Simulation summary

Mg15Ti16RuO48 (P1) by r²SCAN → magnetic moment 0.0 μB/atom
GdCe4Rb7S12 (P2/m) by r2SCAN+rVV10 (remark: the magnetic order is undecided) → magnetic moment 0.4 μB/atom
hafnium pyrophosphate (P21/c) by r2SCAN+rVV10 → magnetic moment 0.0 μB/atom
BaOs2As2 (I4/mmm) by r²SCAN → magnetic moment 0.0 μB/atom